PBEsol, with the gap widened to HSE06's run on TlHoSe₂ (R-3m, no. 166) (remark: 4f levels left out) finished: electronic dielectric constant with a scissor shift to the HSE06 band gap = 7.6, static permittivity ε_s (HSE06-corrected band gap) = 25.4
PBEsol, with the gap widened to HSE06's run on CuBS₂ (I-42d, no. 122), carriers: holes finished: electronic dielectric constant with a scissor shift to the HSE06 band gap = 7.3, static permittivity ε_s (HSE06-corrected band gap) = 8.5
PBEsol, with the gap widened to HSE06's run on Be₂TeSe (I-42d, no. 122), carriers: holes finished: electronic dielectric constant with a scissor shift to the HSE06 band gap = 6.3, static permittivity ε_s (HSE06-corrected band gap) = 7.5
PBEsol, with the gap widened to HSE06's run on CuHgZnAlS₄ (I-4, no. 82), carriers: electrons finished: electronic dielectric constant with a scissor shift to the HSE06 band gap = 6.1, static permittivity ε_s (HSE06-corrected band gap) = 10.1
PBEsol, with the gap widened to HSE06's run on TlScSe2 (R-3m), carriers: electrons finished: electronic dielectric constant with a scissor shift to the HSE06 band gap = 9.2, static permittivity ε_s (HSE06-corrected band gap) = 29.6
PBEsol, with the gap widened to HSE06's run on Si₁₁As₄ (F-43m, no. 216), carriers: both finished: electronic dielectric constant with a scissor shift to the HSE06 band gap = 12.6, static permittivity ε_s (HSE06-corrected band gap) = 13.0
PBEsol, with the gap widened to HSE06's run on zinc-blende boron monophosphide, carriers: both finished: electronic dielectric constant with a scissor shift to the HSE06 band gap = 8.3, static permittivity ε_s (HSE06-corrected band gap) = 8.4
PBEsol, with the gap widened to HSE06's run on SrSnN₂ (R-3m, no. 166), carriers: electrons finished: electronic dielectric constant with a scissor shift to the HSE06 band gap = 6.8, static permittivity ε_s (HSE06-corrected band gap) = 24.5
PBEsol, with the gap widened to HSE06's run on AlSb (aluminium antimonide) (F-43m, no. 216), carriers: holes finished: electronic dielectric constant with a scissor shift to the HSE06 band gap = 10.5, static permittivity ε_s (HSE06-corrected band gap) = 11.8
PBEsol, with the gap widened to HSE06's run on ZnGa₂GeAs₄ (I-42m, no. 121), carriers: electrons finished: electronic dielectric constant with a scissor shift to the HSE06 band gap = 11.6, static permittivity ε_s (HSE06-corrected band gap) = 13.4
PBEsol, with the gap widened to HSE06's run on spinel magnesium gallium oxide, carriers: electrons finished: electronic dielectric constant with a scissor shift to the HSE06 band gap = 3.4, static permittivity ε_s (HSE06-corrected band gap) = 9.8
PBEsol, with the gap widened to HSE06's run on BaSrZn4P4 (P-3m1), carriers: electrons finished: electronic dielectric constant with a scissor shift to the HSE06 band gap = 10.8, static permittivity ε_s (HSE06-corrected band gap) = 20.9
PBEsol, with the gap widened to HSE06's run on Ge₃Si (P-4m2, no. 115) finished: electronic dielectric constant with a scissor shift to the HSE06 band gap = 14.4, static permittivity ε_s (HSE06-corrected band gap) = 14.4
PBEsol, with the gap widened to HSE06's run on InS (indium(II) sulfide) (Pnnm, no. 58) finished: electronic dielectric constant with a scissor shift to the HSE06 band gap = 7.7, static permittivity ε_s (HSE06-corrected band gap) = 14.0
PBEsol, with the gap widened to HSE06's run on MoO3-II (P21/m) finished: electronic dielectric constant with a scissor shift to the HSE06 band gap = 4.8, static permittivity ε_s (HSE06-corrected band gap) = 15.0
PBEsol, with the gap widened to HSE06's run on CdIn₂SiP₄ (I-42m, no. 121), carriers: electrons finished: electronic dielectric constant with a scissor shift to the HSE06 band gap = 9.2, static permittivity ε_s (HSE06-corrected band gap) = 12.3
PBEsol, with the gap widened to HSE06's run on 2H-silver gallate (P6₃/mmc, no. 194), carriers: holes finished: electronic dielectric constant with a scissor shift to the HSE06 band gap = 5.4, static permittivity ε_s (HSE06-corrected band gap) = 10.5
PBEsol, with the gap widened to HSE06's run on MoS₂ (moly disulfide) (P6₃/mmc, no. 194), carriers: holes finished: electronic dielectric constant with a scissor shift to the HSE06 band gap = 11.5, static permittivity ε_s (HSE06-corrected band gap) = 11.7
PBEsol, with the gap widened to HSE06's run on NaBaHgBi (F-43m, no. 216), carriers: holes finished: electronic dielectric constant with a scissor shift to the HSE06 band gap = 22.7, static permittivity ε_s (HSE06-corrected band gap) = 37.9
PBEsol, with the gap widened to HSE06's run on delafossite LaCuO₂ finished: electronic dielectric constant with a scissor shift to the HSE06 band gap = 4.1, static permittivity ε_s (HSE06-corrected band gap) = 12.2
PBEsol, with the gap widened to HSE06's run on Be₄Te₃S (I-42m, no. 121), carriers: holes finished: electronic dielectric constant with a scissor shift to the HSE06 band gap = 6.4, static permittivity ε_s (HSE06-corrected band gap) = 7.9
PBEsol, with the gap widened to HSE06's run on BS (P-3m1), carriers: electrons finished: electronic dielectric constant with a scissor shift to the HSE06 band gap = 5.7, static permittivity ε_s (HSE06-corrected band gap) = 6.0
PBEsol, with the gap widened to HSE06's run on beta-triberyllium dinitride, carriers: electrons finished: electronic dielectric constant with a scissor shift to the HSE06 band gap = 4.4, static permittivity ε_s (HSE06-corrected band gap) = 18.2
PBEsol, with the gap widened to HSE06's run on Rb2PbO3 (Cmc21), carriers: electrons finished: electronic dielectric constant with a scissor shift to the HSE06 band gap = 3.3, static permittivity ε_s (HSE06-corrected band gap) = 10.7